DFT results

gaseous Co(tmeda)Cl2, 10 Pa in 100 Pa of N2, tmeda: tetramethylethylenediamine | unimolecular rate theory on ωB97M-V//PBE0-D3(BJ) (remark: this method missed its lab check on main-group rates; unsure, as CCSD(T) disagrees) | log₁₀ k_uni,tot (s⁻¹), upper bound for one-step decomposition at T = 100 °C: -11.1 | log₁₀ k_uni,tot (s⁻¹), upper bound for one-step decomposition at T = 200 °C: -4.8 | log₁₀ k_uni,tot (s⁻¹), upper bound for one-step decomposition at T = 300 °C: -0.8 | log₁₀ k_uni,tot (s⁻¹), upper bound for one-step decomposition at T = 400 °C: 2.1 | temperature at which the maximum estimate of the total one-step unimolecular dissociation rate reaches 0.01 s⁻¹: 265 °C
F-covered Rh(111) (4.0 F atoms per nm² on the terrace), etch step *RhF3 + *F → RhF4(g) (the Rh is an adatom, and takes F from the terrace), 0.99 nm² cell | rev-vdW-DF2//r2SCAN+rVV10 (remark: not checked against measurements; its electronic state is in doubt; r2SCAN+rVV10's magnetism here may be an artefact) | ΔEr for forming the adsorbed products, before they desorb: -0.15 eV | reaction energy to the adsorbed product in its most stable configuration found: -0.28 eV
monoclinic HfO2 (P21/c), interstitial B, net spin 1 μB at charge -2 and 0 μB at charge -3, in a metastable form at charge -3 | r2SCAN (remark: one charge is never the lowest (negative U); such energies were too low in their lab check) | E_opt (vertical), electron photoionization to the conduction band from charge -3: 1.49 eV
clean Si(111)-2×2 with adatoms, band of the Si-Si stretch of SiH2 bonded to Cl and Si (mixed with the motion of the slab's own bonds; one mode per cell) at the reacting site after the step SiH2Cl2(g) → SiH2Cl* + Cl* (at an adatom and the nearest rest atom (bare Si and bare Si)), 1.5 nm² cell | rev-vdW-DF2 (remark: not checked against measurements; the product may have lower forms) | IR intensity per cell with the field normal to the surface: 0.4 km/mol
amorphous In-Ga-Zn oxide (In:Ga:Zn = 3:1:1), O atom (bonded to 1 In, 1 Ga and 1 Zn; 3.16 Å from the defect) at an O vacancy (charge 0; the missing O was bonded to 2 In and 2 Zn; nearest metals In at 1.7 Å, Zn at 2.1 Å, In at 2.2 Å, Zn at 2.6 Å and Ga at 3.2 Å) | r2SCAN (remark: not checked against measurements; a learned potential made the glass; with the core hole its sign may differ) | initial-state O 1s binding energy relative to the average for oxygen in the defect-free film: 0.21 eV | O 1s BE shift (initial state only, same atom, defective minus pristine): 0.08 eV
gas-phase dissociative ionization e⁻ + Rh(Me-amd)(C2H4) → Rh(Me-amd)⁺ + C2H4 + 2 e⁻, Me-amd: N,N'-dimethylacetamidinato | B2GP-PLYP-D3(BJ)//ωB97X-D3(BJ) (remark: not checked against measurements) | thermochemical threshold at 0 K: 8.48 eV
clean Ru(0001) surface, reaction RuCp2 → C10H9Ru* + H* (by C-H scission; RuCp2 = bis(cyclopentadienyl)ruthenium) at a full inhibitor layer of pyridine (bound by pyridine → pyridine*; 2.5 per nm²), 1.57 nm² cell, gas at 10 Pa | transition-state theory on optB88-vdW//r2SCAN+rVV10 (remark: not checked against measurements; the inhibitors move aside, over an unknown barrier; with estimated vibrations) | Arrhenius activation energy Ea with the adsorbed state as initial state, T = 250 °C: 1.15 eV | log10[k(250 °C)/s⁻¹] for the adsorbed precursor state reacting: 1.0 | log10 of the reverse rate constant in s⁻¹ at 250 °C: 5.4 | log10 of the reactive sticking probability at 250 °C: -8.1
reaction intermediate for Si–O bond cleavage by NH₂O⁻ in the SiO₂ cluster model Si(OSiH₃)(OH)₂-OSiH₃ in aqueous solution, 3 further explicit waters, etchant at 1 mol/L, associative path; at this point: adduct | B3LYP-D4/C-PCM | Si–O distance to the leaving group: 1.699 Å